| compound | symmetry | system | method | remark | result |
|---|---|---|---|---|---|
| InAu₂ | I4/mmm | - | PBEsol+D3(BJ) | doubtful | average Fermi velocity 11.54 10⁵ m/s |
| VZrN₂ | P6̄m2 | - | LDA (VWN) | doubtful | average Fermi velocity 3.096 10⁵ m/s |
| B2 PdCu | Pm-3m | - | PBEsol | - | average Fermi velocity 3.726 10⁵ m/s; Drude plasma energy ħω_p averaged over directions 5.942 eV; direction-averaged ρλ 8.715 10⁻¹⁶ Ω m² |
| awaruite (FeNi₃) | - | - | r²SCAN | doubtful | average Fermi velocity 3.982 10⁵ m/s |
| In₂AsN | P4̄m2 | -3% biaxial strain in the (001) plane, other dimensions held | PBEsol | - | average Fermi velocity 3.143 10⁵ m/s; strain energy Es 23.25 meV per atom; half-trace of the in-plane stress tensor (compression negative) -6.255 GPa |
| ordered Si₀.₅Sn₀.₅ | P3̄m1 | - | r²SCAN | doubtful | average Fermi velocity 4.285 10⁵ m/s |
| CuI₂ | P4/mmm | - | SCAN | - | average Fermi velocity 6.532 10⁵ m/s |
| In₂Li | P3̄m1 | - | PBEsol+D3(BJ) | - | average Fermi velocity 9.649 10⁵ m/s |
| CuAg₂Co | Pmm2 | +3% biaxial strain in the (001) plane, other dimensions held | PBEsol | doubtful | average Fermi velocity 2.549 10⁵ m/s; strain energy Es 23.18 meV per atom |
| SnGaCo₂ | P4/mmm | - | PBE | - | average Fermi velocity 4.688 10⁵ m/s; largest local magnetic moment (spin contribution) 0.736 μB |
| NiAs-type NiTe | - | -1.5% biaxial strain in the (0001) plane, other dimensions held | PBEsol | doubtful | average Fermi velocity 5.036 10⁵ m/s |
| SnCuAl₂ | P4mm | - | r²SCAN | doubtful | average Fermi velocity 9.612 10⁵ m/s |